Calculated properties

At the LDA level, carbon ditelluride (space group #194) (remark: doubtful: it includes the strain energy of another functional's geometry) shows a ΔE relative to Ibam of 158.3 meV atom⁻¹.